Calculated properties

| Formula | Case | Functional | Remark | Result |
|---|---|---|---|---|
| bare (100) face of TiN | reaction Ru(tmm)(CO)3 → Ru(tmm)(CO)2* + CO* (Ru(tmm)(CO)3 = tricarbonyl(trimethylenemethane)ruthenium) at a full inhibitor layer of octylphosphonic acid (bound by OctPO3H2 → PC8H18O3* + ½ H2; 5.0 per nm²), less one molecule per cell,, 1.78 nm² cell, gas at 10 Pa | transition-state theory on optB88-vdW//r²SCAN+rVV10 | not checked against measurements; from a constrained structure, not a true saddle; its electronic state is in doubt; the final products' energy is unknown; with estimated vibrations | log10 of the net rate per site in s⁻¹ at 150 °C, ignoring competing reactions -36.6; log10 of the net rate per site in s⁻¹ at 250 °C, ignoring competing reactions -30.0; log10 of the net rate per site in s⁻¹ at 350 °C, ignoring competing reactions -25.6 |
| hydroxylated α-cristobalite SiO2(101) (4.9 single silanols/nm²) | reaction Mo(CO)6 → Mo(CO)5* + CO, 1.63 nm² cell, gas at 10 Pa | transition-state theory on ωB97M-V//r²SCAN+rVV10 | not checked against measurements | E_a,des of the gaseous product at 250 °C (Arrhenius) 0.11 eV; log10 k in s⁻¹ for the product desorption step at 250 °C 12.7 |